DFT results

| Compound | Space group | Method | Photon energy at which the interband ε_2 reaches 1 for the best-conducting or the mean polarization [eV] | Lowest plasmon resonance energy (max-conductivity or avg. polarization) [eV] |
|---|---|---|---|---|
| ZnB4N4 | P-6m2, #187 | r2SCAN+rVV10, for the best-conducting or the mean polarisation | 2.37 | 1.47 |